r²SCAN run on sphalerite-type AlN with Be and Si occupying 25% and 25% of the cation sublattice, respectively, stress-free, one quasi-random Al24Be12Si12N48 cell (remark: not checked against measurements) finished: energy relative to the wurtzite phase = 13.6 meV per formula unit